| Crystal | Space group | Case | Theory | Remark | Result |
|---|---|---|---|---|---|
| Fe$_{3}$Pt$_{2}$Ni$_{3}$ | No. 99 | -3% uniaxial strain along [110] | MACE-MPA-0 (machine-learned potential) | - | energy difference ΔE with respect to the unstrained lattice 10.06 meV/atom; σ$_{uniaxial}$ (tensile > 0) -8.934 GPa |
| SnSiO4 | P2 | -2% biaxial strain in the (001) plane | DFT-PBE | - | energy difference ΔE with respect to the unstrained lattice 1.988 meV/atom; mean in-plane stress σ$_{∥}$ (positive = tensile) -1.074 GPa |
| Hf$_{3}$ZrO$_{8}$ | No. 38 | -0.75% biaxial strain in the (001) plane | DFT-PBE | - | energy difference ΔE with respect to the unstrained lattice 2.460 meV/atom; mean in-plane stress σ$_{∥}$ (positive = tensile) -4.306 GPa |
| Ga6N5P | Cm | +1.5% biaxial strain in the (001) plane | MACE-MPA-0 (machine-learned potential) | - | energy difference ΔE with respect to the unstrained lattice 3.789 meV/atom; mean in-plane stress σ$_{∥}$ (positive = tensile) 3.041 GPa |
| PbBaZr$_{2}$O$_{6}$ | No. 123 | -1% uniaxial strain along [100] | PET-MAD-S 1.6 (machine-learned potential) | - | energy difference ΔE with respect to the unstrained lattice 1.344 meV/atom; σ$_{uniaxial}$ (tensile > 0) -2.972 GPa |
| Hf2ZrSSe5 | P3m1 | +1.5% biaxial strain in the (0001) plane, other dimensions held | PBE+D3(BJ) | - | energy difference ΔE with respect to the unstrained lattice 4.664 meV/atom; mean in-plane stress σ$_{∥}$ (positive = tensile) 2.082 GPa |
| BeBr$_{2}$ | No. 72 | -3.6% uniaxial strain along [001] | DFT (LDA) | - | energy difference ΔE with respect to the unstrained lattice 5.454 meV/atom; σ$_{uniaxial}$ (tensile > 0) -1.858 GPa |
| Ba$_{2}$SnTiO$_{6}$ | No. 123 | -2% biaxial strain in the (001) plane | DFT-PBE | - | energy difference ΔE with respect to the unstrained lattice 11.04 meV/atom; mean in-plane stress σ$_{∥}$ (positive = tensile) -6.385 GPa |
| In$_{3}$GaO$_{6}$ | No. 155 | +1.5% biaxial strain in the (10-10) plane | PET-OMat-S (machine-learned potential) | - | energy difference ΔE with respect to the unstrained lattice 4.156 meV/atom; mean in-plane stress σ$_{∥}$ (positive = tensile) 3.490 GPa |
| A15 Nb$_{3}$Pt | No. 223 | -1% biaxial strain in the (001) plane | PET-OMat-S (machine-learned potential) | - | energy difference ΔE with respect to the unstrained lattice 4.821 meV/atom; mean in-plane stress σ$_{∥}$ (positive = tensile) -4.437 GPa |
| Cu$_{4}$In$_{3}$GaO$_{8}$ | No. 10 | +2% uniaxial strain along [100] | PET-OMAD-S (machine-learned potential) | - | energy difference ΔE with respect to the unstrained lattice 2.210 meV/atom; σ$_{uniaxial}$ (tensile > 0) 2.714 GPa |
| Hf$_{2}$ZrTiN$_{4}$ | No. 8 | +3% biaxial strain in the (001) plane, other dimensions held | PET-MAD-S 1.6 (machine-learned potential) | - | energy difference ΔE with respect to the unstrained lattice 31.99 meV/atom; mean in-plane stress σ$_{∥}$ (positive = tensile) 13.98 GPa |
| SiGe | No. 44 | -1.5% biaxial strain in the (100) plane | Tersoff (force field) | - | energy difference ΔE with respect to the unstrained lattice 5.942 meV/atom; mean in-plane stress σ$_{∥}$ (positive = tensile) -3.033 GPa |
| BaSrTi2O6 | Fm-3m | +0.75% biaxial strain in the (111) plane | DFT-PBEsol | - | energy difference ΔE with respect to the unstrained lattice 1.411 meV/atom; mean in-plane stress σ$_{∥}$ (positive = tensile) 2.809 GPa |
| La$_{2}$Y$_{2}$Lu$_{2}$O$_{9}$ | No. 156 | +2.4% uniaxial strain along [0001] | MACE-MPA-0 (machine-learned potential) | - | energy difference ΔE with respect to the unstrained lattice 3.034 meV/atom; σ$_{uniaxial}$ (tensile > 0) 2.868 GPa |
| Ag$_{2}$NiSn | No. 129 | +2% biaxial strain in the (110) plane | PET-MAD-S 1.6 (machine-learned potential) | - | energy difference ΔE with respect to the unstrained lattice 3.007 meV/atom; mean in-plane stress σ$_{∥}$ (positive = tensile) 1.521 GPa |
| RuNiGe2 | P21 | +1.5% biaxial strain in the (010) plane | AM05 | doubtful: it includes the strain energy of another functional's geometry | energy difference ΔE with respect to the unstrained lattice 13.14 meV/atom |
| W$_{7}$Mo | No. 115 | -2% uniaxial strain along [110] | PET-MAD-S 1.6 (machine-learned potential) | - | energy difference ΔE with respect to the unstrained lattice 6.117 meV/atom; σ$_{uniaxial}$ (tensile > 0) -6.107 GPa |
| HfN | No. 194 | -3% biaxial strain in the (0001) plane | DFT-PBEsol | - | energy difference ΔE with respect to the unstrained lattice 44.03 meV/atom; mean in-plane stress σ$_{∥}$ (positive = tensile) -20.62 GPa |
| beta-Ge$_{3}$N$_{4}$ | - | -2% uniaxial strain along [0001] | PET-MAD-S 1.6 (machine-learned potential) | - | energy difference ΔE with respect to the unstrained lattice 6.303 meV/atom; σ$_{uniaxial}$ (tensile > 0) -8.162 GPa |
| Pb$_{2}$ZrTiO$_{6}$ | No. 87 | +2% biaxial strain in the (110) plane, other dimensions held | DFT-PBEsol | - | energy difference ΔE with respect to the unstrained lattice 12.32 meV/atom; mean in-plane stress σ$_{∥}$ (positive = tensile) 7.593 GPa |
| GeSi$_{2}$O$_{6}$ | No. 21 | +1.2% biaxial strain in the (100) plane | DFT-PBEsol | - | energy difference ΔE with respect to the unstrained lattice 2.182 meV/atom; mean in-plane stress σ$_{∥}$ (positive = tensile) 1.993 GPa |
| W$_{2}$S$_{3}$Se | - | sheet, +0.75% biaxial strain in its plane | DFT-PBEsol | - | energy difference ΔE with respect to the unstrained lattice 1.590 meV/atom; average in-plane stress (tensile positive) 1.292 N/m |
| CoB | Cmcm | +2.4% uniaxial strain along [100] | PET-OMat-S (machine-learned potential) | - | energy difference ΔE with respect to the unstrained lattice 3.291 meV/atom; σ$_{uniaxial}$ (tensile > 0) 5.746 GPa |
| MnFe$_{4}$Co$_{3}$ | No. 6 | -0.5% uniaxial strain along [001] | MEAM (force field) | - | energy difference ΔE with respect to the unstrained lattice 0.021 meV/atom; σ$_{uniaxial}$ (tensile > 0) 0.401 GPa |
| Mn$_{2}$FeNi | No. 123 | +1% biaxial strain in the (100) plane | PET-MAD-S 1.6 (machine-learned potential) | - | energy difference ΔE with respect to the unstrained lattice 2.254 meV/atom; mean in-plane stress σ$_{∥}$ (positive = tensile) 3.453 GPa |
| SrSnNbTiO6 | F-43m | +0.75% biaxial strain in the (001) plane | PET-OMAD-S (machine-learned potential) | - | energy difference ΔE with respect to the unstrained lattice 1.550 meV/atom; mean in-plane stress σ$_{∥}$ (positive = tensile) 2.647 GPa |
| Ga$_{7}$AlAs$_{8}$ | No. 8 | +1% biaxial strain in the (100) plane | PET-OMAD-S (machine-learned potential) | - | energy difference ΔE with respect to the unstrained lattice 2.011 meV/atom; mean in-plane stress σ$_{∥}$ (positive = tensile) 1.397 GPa |
| WTiO$_{4}$ | No. 113 | +4.5% biaxial strain in the (001) plane, other dimensions held | DFT-PBEsol | - | energy difference ΔE with respect to the unstrained lattice 67.76 meV/atom; mean in-plane stress σ$_{∥}$ (positive = tensile) 20.23 GPa |
| Sn$_{5}$SiGe$_{6}$ | No. 157 | +3% shear strain between [1-100] and [11-20] | DFT-PBE | - | energy difference ΔE with respect to the unstrained lattice 2.643 meV/atom; shear component of the stress tensor 0.942 GPa |
| Cd$_{2}$SSe | No. 156 | +0.75% biaxial strain in the (0001) plane | SevenNet-l3i5 (machine-learned potential) | - | energy difference ΔE with respect to the unstrained lattice 0.778 meV/atom; mean in-plane stress σ$_{∥}$ (positive = tensile) 0.593 GPa |
| ZrTi$_{3}$MoN$_{5}$ | No. 160 | -2.4% biaxial strain in the (0001) plane | PET-OMat-S (machine-learned potential) | - | energy difference ΔE with respect to the unstrained lattice 13.49 meV/atom; mean in-plane stress σ$_{∥}$ (positive = tensile) -9.064 GPa |